{"compound": "isolated slab with 8 metal-atom layers built from bulk P42/nmc Hf0.5Zr0.5O2 in the (100) orientation", "system": "indexed on a 3.6 × 3.6 × 5.2 Å cell, Hf and Zr in alternate planes, with 3 HF taken up on each face per 37 Å² cell", "method": "r2SCAN+rVV10", "remark": "not checked against measurements; it may have no barrier to the lower form; sensitive to the arrangement of H; only metastable", "relaxation of the metal-layer spacing d_1,2 compared with the bulk crystal (first layer on the side with the higher vacuum energy level) [%]": -3.0, "relaxation of the metal-layer spacing d_2,3 compared with the bulk crystal (first layer on the side with the higher vacuum energy level) [%]": 1.4, "relaxation of the metal-layer spacing d_3,4 compared with the bulk crystal (first layer on the side with the higher vacuum energy level) [%]": -1.9, "relaxation of the metal-layer spacing d_4,5 compared with the bulk crystal (first layer on the side with the higher vacuum energy level) [%]": 2.4, "relaxation of the metal-layer spacing d_5,6 compared with the bulk crystal (first layer on the side with the higher vacuum energy level) [%]": 0.3, "relaxation of the metal-layer spacing d_6,7 compared with the bulk crystal (first layer on the side with the higher vacuum energy level) [%]": 3.2}
{"compound": "isolated slab with 5 metal-atom layers built from bulk P42/nmc HfO2 in the (101) orientation", "system": "indexed on a 3.6 × 3.6 × 5.2 Å cell, with 4 × (O added as a peroxide) on each face per 45 Å² cell", "method": "r2SCAN+rVV10", "remark": "not checked against measurements; it may have no barrier to the lower form; only metastable", "interlayer relaxation between cation layers 1 and 2 relative to the bulk (numbered from the surface, averaged over both faces) [%]": 5.5, "interlayer relaxation between cation layers 2 and 3 relative to the bulk (numbered from the surface, averaged over both faces) [%]": 0.9}
{"compound": "5-cation-layer CeO2(111) slab (fluorite, Fm-3m) in vacuum", "system": "with 3 NH3 taken up on each face per 51 Å² cell", "method": "r2SCAN+rVV10", "remark": "not checked against measurements", "interlayer relaxation between cation layers 1 and 2 relative to the bulk (numbered from the surface, averaged over both faces) [%]": -0.4, "interlayer relaxation between cation layers 2 and 3 relative to the bulk (numbered from the surface, averaged over both faces) [%]": 0.1}